DFT results

[r2SCAN] monoclinic Y2O3 (C2/m), at 10 GPa: largest O–ligand distance in the first coordination shell = 2.622 Å, ΔV/V_0 = -5.764 %
[HSE06+D3] C4O2Se4 (P21/c, no. 14), (010) biaxial strain, ε = +0.75%: largest O–ligand distance in the first coordination shell = 1.201 Å, ε_zz (z normal to the (010) plane) = -0.287 %
[HSE06+D3] CO2-III (Cmce), at 4 GPa: largest O–ligand distance in the first coordination shell = 1.160 Å, ΔV/V_0 = -21.95 %
[r2SCAN] Magnéli phase Ti9O17, (010) biaxial strain, ε = +2%: largest O–ligand distance in the first coordination shell = 2.203 Å, ε_zz (z normal to the (010) plane) = -1.427 %
[r2SCAN] CoVO4 (Cmmm, no. 65), (100) biaxial strain, ε = +1%: largest O–ligand distance in the first coordination shell = 1.910 Å, ε_zz (z normal to the (100) plane) = -0.383 %
[HSE06] LaTaN2O (Fmmm, no. 69), (100) biaxial strain, ε = +1%: largest O–ligand distance in the first coordination shell = 2.022 Å, ε_zz (z normal to the (100) plane) = -0.565 %
[r2SCAN+rVV10] FeC4O4 (Ibam, no. 72), uniaxial strain ε = -1% along [100]: largest O–ligand distance in the first coordination shell = 1.152 Å, mean ε_trans = 0.137 %
[r2SCAN] y-Y2Si2O7, (001) biaxial strain, ε = -2%: largest O–ligand distance in the first coordination shell = 1.682 Å, ε_zz (z normal to the (001) plane) = 1.452 %